[r²SCAN] MnPd2Zn in I4/mmm: interband ε2 (3 eV) = 12, interband ε2 (5 eV) = 6.2
[r2SCAN+rVV10] hexagonal Hg3AsSe4I in P63mc, no. 186: band centre from the valence band top (filled shells, Se 4p) = -2.32 eV, electrons per atom (filled shells, I 5p) = 5.6, band centre from the valence band top (filled shells, I 5p) = -1.42 eV